compound & space group & functional & remark & result \\
\hline
Tl2SrI8 & C2/m & r2SCAN+rVV10 & - & energy above hull 93 meV/atom; cohesive energy 2.38 eV/atom; density 4.81 g/cm³; formation energy with spin-orbit coupling -0.709 eV/atom \\
Fe2Pt2O7 & Fd-3m & r2SCAN+U shifted to the HSE06 gap & - & direct absorption at 589 nm 0.00 per μm; efficiency of an ideal solar cell 0.5 μm thick by direct absorption 2.9 % \\
C4H14N2O16Se6Zn2 & P-1 & HSE06 & - & theoretical least direct gap 5.21 eV; theoretical band gap with spin-orbit coupling 5.21 eV \\
SnCoCuS4 & Imma & r²SCAN & - & bulk over shear modulus 1.86; longitudinal sound speed 5.79 km/s; transverse sound speed 3.24 km/s; mean sound speed 3.61 km/s; Debye temperature 411 K; minimum lattice thermal conductivity 1.0 W/(m K) \\
C7H6NNaO3S2 & P212121 & r2SCAN+rVV10 & - & electron mass within layers 4.5 m_e; electron density of states mass 5.8 m_e; effective density of conduction states at 300 K 3.5e+20 per cm³; distance to the next conduction band 0.00 eV; hole mass 16 m_e; hole mass within layers 11 m_e \\
ordered Mg0.5Zn0.5Au7 & P4/mmm & r²SCAN & - & interband ε2 (3 eV) 9.1; interband ε2 (5 eV) 4.4 \\
Ni4Mg2La3 & C2/m & r²SCAN & - & resistivity times mean free path along worst axis 43.0 ×10⁻¹⁶ Ω m² \\
Nb2MnMg2O8 & C2/c & r2SCAN+U & - & energy above hull 4 meV/atom; density 4.68 g/cm³ \\
WCo & P63/mmc & r²SCAN & - & theoretical band gap 0.00 eV \\
Ru2HoSi2 & I4/mmm & r²SCAN & metallic, and in good metals electrons carry most of the heat & bulk over shear modulus 1.91; longitudinal sound speed 5.72 km/s; transverse sound speed 3.18 km/s; mean sound speed 3.54 km/s; Debye temperature 415 K; minimum lattice thermal conductivity 1.0 W/(m K) \\
BiY3O3 & C2/m & r²SCAN & - & field gradient Vzz (Bi) 8.57 ×10²¹ V/m²; field gradient's asymmetry (Bi) 0.53; quadrupole coupling size (Bi) 87.5 MHz; highest NQR line (Bi) 14.2 MHz \\
Mn12Ta & Fmm2 & r²SCAN & - & mean Bader basin volume (Ta) 18.4 Å³; mean Bader basin volume (Mn) 13.4 Å³ \\